- Ti3Sb (space group Pm-3n), neutral Ti-on-Sb antisite, 32-atom cell: r2SCAN meta-GGA density of states within about 0.4 eV of the Fermi energy 1.375 states/eV per atom